crystal	system	method	result
second transition state of H3PO4-aided water attack on the SiCN model cluster SiF3-NHCH3 in aqueous solution (Si–N cleavage pathway)	3 further explicit waters, etchant at 1 mol/L, associative path; at this point: 2 H transfers	ωB97M-V/SMD//B3LYP-D4	Wiberg index of the scissile Si–N bond to the leaving group 0.74; partial charge on the central Si from IAO population analysis 1.95 e; charge of the departing N atom in the intrinsic atomic orbital basis -0.83 e
INT2 of the aqueous F⁻ cleavage of the Si–N bond in the Si(OH)3–NHSiH3 silicon nitride model cluster	6 further explicit waters, etchant at 1 mol/L, associative path; at this point: adduct	ωB97M-V/SMD//B3LYP-D4	Wiberg index of the scissile Si–N bond to the leaving group 0.38; partial charge on the central Si from IAO population analysis 1.89 e; charge of the departing N atom in the intrinsic atomic orbital basis -0.95 e; Wiberg bond order (WBO) of the new silicon–fluorine bond 0.52
the intermediate in the aqueous cleavage of the Si-N bond of Si(OPO(OH)2)(OH)2-NHSiH3 (a cluster model of nitride in phosphoric acid) by H2F3⁻	3 further explicit waters, etchant at 1 mol/L, associative path; at this point: adduct	ωB97M-V/SMD//B3LYP-D4	Wiberg index of the scissile Si–N bond to the leaving group 0.42; partial charge on the central Si from IAO population analysis 1.90 e; charge of the departing N atom in the intrinsic atomic orbital basis -0.94 e; Wiberg bond order (WBO) of the new silicon–fluorine bond 0.53
first saddle point for OH⁻-driven Si-N bond cleavage in Si(CH3)2(NH2)-NHSiH3, a cluster model for SiCN, with the N(CH3)4⁺ cation, in aqueous solution	3 further explicit waters, etchant at 1 mol/L, its parts already together, associative path; at this point: Si-O forms	ωB97M-V/SMD//B3LYP-D4	Wiberg index of the scissile Si–N bond to the leaving group 0.76; partial charge on the central Si from IAO population analysis 1.55 e; charge of the departing N atom in the intrinsic atomic orbital basis -1.16 e; WBI of the forming Si–O bond 0.24
first intermediate in the cleavage of the Si–N bond of the SiBN cluster model SiF3-NHBH2 by H3PO4 in aqueous solution	3 further explicit waters, etchant at 1 mol/L, associative path; at this point: adduct	ωB97M-V/SMD//B3LYP-D4	Wiberg index of the scissile Si–N bond to the leaving group 0.71; partial charge on the central Si from IAO population analysis 1.99 e; charge of the departing N atom in the intrinsic atomic orbital basis -0.96 e; Wiberg bond order (WBO) of the new silicon–oxygen bond 0.46
first intermediate (INT1) in the aqueous reaction of H3PO4 with SiF3-N(SiH3)2 (silicon nitride cluster model, Si-N scission)	4 further explicit waters, etchant at 1 mol/L, associative path; at this point: adduct	ωB97M-V/SMD//B3LYP-D4	Wiberg index of the scissile Si–N bond to the leaving group 0.75; partial charge on the central Si from IAO population analysis 1.96 e; charge of the departing N atom in the intrinsic atomic orbital basis -1.33 e; Wiberg bond order (WBO) of the new silicon–oxygen bond 0.59
intermediate minimum on the reaction profile for Si–N scission by HF2⁻ in the water-solvated SiCN model cluster Si(OH)3-N(CH3)SiH3	3 further explicit waters, etchant at 1 mol/L, associative path; at this point: adduct	ωB97M-V/SMD//B3LYP-D4	Wiberg index of the scissile Si–N bond to the leaving group 0.40; partial charge on the central Si from IAO population analysis 1.89 e; charge of the departing N atom in the intrinsic atomic orbital basis -0.80 e; Wiberg bond order (WBO) of the new silicon–fluorine bond 0.51
first intermediate in the aqueous cleavage of the Si-N bond of Si(CH3)2(NH2)-NHSiH3 (a cluster model of SiCN) by two HF	3 further explicit waters, etchant at 1 mol/L, its parts already together, associative path; at this point: adduct	ωB97M-V/SMD//B3LYP-D4	Wiberg index of the scissile Si–N bond to the leaving group 0.74; partial charge on the central Si from IAO population analysis 1.62 e; charge of the departing N atom in the intrinsic atomic orbital basis -1.14 e; Wiberg bond order (WBO) of the new silicon–fluorine bond 0.42
third transition state in the aqueous cleavage of the Si-N bond of Si(NH2)F2-N(SiH3)2 (a cluster model of silicon nitride) by OH⁻ with N(CH3)4⁺	3 further explicit waters, etchant at 1 mol/L, its parts already together, associative path; at this point: H transfer	ωB97M-V/SMD//B3LYP-D4	Wiberg index of the scissile Si–N bond to the leaving group 0.42; partial charge on the central Si from IAO population analysis 1.85 e; charge of the departing N atom in the intrinsic atomic orbital basis -1.19 e
first intermediate of Si-N bond cleavage by OH⁻ in the silicon nitride cluster model Si(NH2)2F-NHSiH3 in aqueous solution	6 further explicit waters, etchant at 1 mol/L, associative path; at this point: adduct	ωB97M-V/SMD//B3LYP-D4	Wiberg index of the scissile Si–N bond to the leaving group 0.73; partial charge on the central Si from IAO population analysis 1.77 e; charge of the departing N atom in the intrinsic atomic orbital basis -1.18 e; Wiberg bond order (WBO) of the new silicon–oxygen bond 0.52
second intermediate (IM2) in Si-N bond cleavage by H3PO4(aq) in silicon nitride modeled as the cluster Si(NH2)2(OH)-NHSiH3	no further explicit waters, etchant at 1 mol/L, associative path; at this point: adduct	ωB97M-V/SMD//B3LYP-D4	Wiberg index of the scissile Si–N bond to the leaving group 0.76; partial charge on the central Si from IAO population analysis 1.76 e; charge of the departing N atom in the intrinsic atomic orbital basis -1.19 e
fourth transition state in the aqueous cleavage of the Si-N bond of Si(NH2)F2-N(SiH3)2 (a cluster model of silicon nitride) by two HF	3 further explicit waters, etchant at 1 mol/L, its parts already together, associative path; at this point: Si-N breaks	ωB97M-V/SMD//B3LYP-D4	Wiberg index of the scissile Si–N bond to the leaving group 0.04; partial charge on the central Si from IAO population analysis 2.05 e; charge of the departing N atom in the intrinsic atomic orbital basis -1.19 e
first intermediate in the aqueous cleavage of the Si-N bond of Si(NH2)2(OH)-N(SiH3)2 (a cluster model of silicon nitride) by HF with HCl	3 further explicit waters, etchant at 1 mol/L, its parts already together, associative path; at this point: adduct	ωB97M-V/SMD//B3LYP-D4	Wiberg index of the scissile Si–N bond to the leaving group 0.68; partial charge on the central Si from IAO population analysis 1.81 e; charge of the departing N atom in the intrinsic atomic orbital basis -1.34 e; Wiberg bond order (WBO) of the new silicon–fluorine bond 0.50
the second transition state in the aqueous cleavage of the Si-N bond of SiF3-NHSi(CH3)3 (a cluster model of SiCN) by HF	3 further explicit waters, etchant at 1 mol/L, associative path; at this point: H transfer	ωB97M-V/SMD//B3LYP-D4	Wiberg index of the scissile Si–N bond to the leaving group 0.67; partial charge on the central Si from IAO population analysis 2.02 e; charge of the departing N atom in the intrinsic atomic orbital basis -1.09 e
transition state 3 for aqueous-phase rupture of the Si–N bond by OH⁻ in a Si(OH)3-NHSiH3 cluster representing silicon nitride	2 further explicit waters, etchant at 1 mol/L, associative path; at this point: Si-N breaks and H transfer	ωB97M-V/SMD//B3LYP-D4	Wiberg index of the scissile Si–N bond to the leaving group 0.29; partial charge on the central Si from IAO population analysis 1.83 e; charge of the departing N atom in the intrinsic atomic orbital basis -0.95 e
the second intermediate in the aqueous cleavage of the Si-N bond of Si(NH2)F2-NHSiH3 (a cluster model of silicon nitride) by two HF	3 further explicit waters, etchant at 1 mol/L, its parts already together, associative path; at this point: adduct	ωB97M-V/SMD//B3LYP-D4	Wiberg index of the scissile Si–N bond to the leaving group 0.63; partial charge on the central Si from IAO population analysis 1.92 e; charge of the departing N atom in the intrinsic atomic orbital basis -1.15 e